DFT results

1. LaRuMnSi$_2$ in F222: DFT-PBEsol magnetic moment 0.4 μB per atom
2. CoNi$_5$O$_8$ in F$\bar{4}$3m: DFT-r2SCAN magnetic moment 0.8 μB per atom
3. SrCo$_3$V$_4$O$_{12}$ in Im$\bar{3}$, on the lattice of CaCo3V4O12: BEEF-vdW magnetic moment 0.4 μB per atom
4. FeTi$_2$Ga$_2$ in P4/mbm: PBEsol+SOC magnetic moment 0.2 μB per atom